## ThScMnO5 (P-1, No. 2)
r2SCAN+U results
cell volume per atom: 12 Å³/atom

## Ta4N (I41md)
r²SCAN results
cell volume per atom: 16 Å³/atom

## Nb4GaC2 (Cmcm)
r²SCAN results
cell volume per atom: 14 Å³/atom

## Co2BiYSe5 (P21/m, No. 11)
r2SCAN+rVV10 results
cell volume per atom: 25 Å³/atom